Within PBEsol, In5NP2As2 (R3m) (-2.4% biaxial strain in the (0001) plane) is found to have an energy relative to the unstrained cell of 11.26 meV/atom and a mean in-plane stress, positive in tension of -3.216 GPa.
Ga2Te3 (I41md) (+1.5% biaxial strain in the (001) plane) was studied in PBEsol, where its energy relative to the unstrained cell equals 2.683 meV/atom and its mean in-plane stress, positive in tension equals 0.806 GPa.
Within optPBE-vdW, CdZn3Se3Te (P3m1) (+1.5% uniaxial strain along [11-20], other dimensions held) is found to have an energy relative to the unstrained cell of 1.032 meV/atom and a uniaxial stress, positive in tension of 0.990 GPa.
HfSr<sub>2</sub>S<sub>4</sub> (#55) (under uniaxial strain of -0.5% in the [010] direction) was studied in r²SCAN, where its energy relative to the unstrained cell equals 0.096 meV/atom and its uniaxial stress, positive in tension equals -0.254 GPa.
ordered Hf<sub>0.5</sub>Zr<sub>0.5</sub>O<sub>2</sub> (#31) (under uniaxial strain of -1.5% in the [100] direction) was studied in r²SCAN, where its energy relative to the unstrained cell equals 1.991 meV/atom and its uniaxial stress, positive in tension equals -4.281 GPa.
Within r²SCAN, rock-salt GaN (#225) ((111) biaxial strain, ε<sub>∥</sub> = -3%, ε<sub>⊥</sub> = 0) is found to have an energy relative to the unstrained cell of 36.70 meV/atom and a mean in-plane stress, positive in tension of -22.41 GPa.
Hf<sub>4</sub>SrBa<sub>3</sub>O<sub>12</sub> (#38) ((001) biaxial strain, ε<sub>∥</sub> = +3.6%, ε<sub>⊥</sub> = 0) was studied in PET-MAD-S 1.6 (machine-learned potential), where its energy relative to the unstrained cell equals 40.27 meV/atom and its mean in-plane stress, positive in tension equals 11.72 GPa.
Within LDA, alpha-B ((0001) biaxial strain, ε = -1.2%) is found to have an energy relative to the unstrained cell of 3.972 meV/atom and a mean in-plane stress, positive in tension of -7.567 GPa.
Within SevenNet-0 (machine-learned potential), MgPb<sub>3</sub>Se<sub>2</sub>Te<sub>2</sub> (#160) ((10-10) biaxial strain, ε<sub>∥</sub> = +2%, ε<sub>⊥</sub> = 0) is found to have an energy relative to the unstrained cell of 7.288 meV/atom and a mean in-plane stress, positive in tension of 1.840 GPa.
NiO<sub>2</sub> (#186) ((0001) biaxial strain, ε = +1.5%) was studied in r²SCAN+D3(BJ), where its energy relative to the unstrained cell equals 6.125 meV/atom and its mean in-plane stress, positive in tension equals 6.615 GPa.
Ir<sub>3</sub>Cu (#65) (uniaxial ε_[100] = +2.4%, ε<sub>⊥</sub> = 0) was studied in PET-OMat-S (machine-learned potential), where its energy relative to the unstrained cell equals 9.899 meV/atom and its uniaxial stress, positive in tension equals 8.969 GPa.
Within PET-OMat-S (machine-learned potential), rock-salt CdO (uniaxial ε_[001] = -2.4%, ε<sub>⊥</sub> = 0) is found to have an energy relative to the unstrained cell of 4.732 meV/atom and a uniaxial stress, positive in tension of -4.821 GPa.
InGa2AsSb2 (P3m1) (-4.5% biaxial strain in the (10-10) plane) was studied in HSE06, where its energy relative to the unstrained cell equals 41.17 meV/atom and its mean in-plane stress, positive in tension equals -5.327 GPa.
GeSi<sub>6</sub>C (#156) ((0001) biaxial strain, ε<sub>∥</sub> = +1.5%, ε<sub>⊥</sub> = 0) was studied in PET-MAD-S 1.6 (machine-learned potential), where its energy relative to the unstrained cell equals 5.601 meV/atom and its mean in-plane stress, positive in tension equals 3.239 GPa.
ZrPdSn (F-43m) (+2% biaxial strain in the (111) plane) was studied in PBEsol, where its energy relative to the unstrained cell equals 11.81 meV/atom and its mean in-plane stress, positive in tension equals 4.542 GPa.
Within PET-MAD-S 1.6 (machine-learned potential), Zn<sub>2</sub>Mg<sub>3</sub>Se<sub>2</sub>Te<sub>3</sub> (#160) ((10-10) biaxial strain, ε = +2%) is found to have an energy relative to the unstrained cell of 5.468 meV/atom and a mean in-plane stress, positive in tension of 1.482 GPa.